Simulation summary

Crystal, Space group, Functional, Remark, Energy of mixing from MgScInC2 and MgScGaC2 in the P-4m2 structure [meV/atom]
ordered MgScIn₀.₅Ga₀.₅C₂, "I-42m, no. 121", DFT (PBE), doubtful: it includes the strain energy of another functional's geometry, 5.181